DFT results

Within r2SCAN+rVV10, trimethyl gallium adsorbed on the bare (100) facet of TiC (molecular adsorbate, areal density 0.82 nm⁻²) (remark: at best metastable, as a reacted form is lower in r2SCAN+rVV10) is found to have a shortest bond from adsorbate C to surface Ti of 2.67 Å, a shortest bond from adsorbate Ga to surface C of 2.12 Å and a largest change in Ga-C bond length on adsorption of 0.065 Å.
Within r2SCAN+rVV10, C2H4 adsorbed on bare rutile TiO2(110) (coverage 0.87 per nm², intact) is found to have a shortest bond from adsorbate C to surface Ti of 2.93 Å, a largest change in C-C bond length on adsorption of 0.008 Å and a largest change in C-H bond length on adsorption of 0.002 Å.
CH3CH2C adsorbed on Si/Ti-terminated Ti5Si3(0001) was studied in rev-vdW-DF2 (remark: the program warned about an electronic state), where its shortest bond from adsorbate C to surface Ti equals 1.98 Å, its shortest bond from adsorbate C to surface Si equals 2.16 Å, its shortest bond from adsorbate H to surface Ti equals 2.08 Å, its longest C-C bond length within the adsorbate equals 1.53 Å and its longest C-H bond length within the adsorbate equals 1.16 Å.